* orthorhombic VFe3 (Fmmm, orthorhombic): PBEsol+DMFT largest lasting magnetic moment of any d shell in the paramagnetic regime 1.555 μB, maximum short-time (τ = 0) d-shell moment 2.267 μB, mass enhancement factor 3.154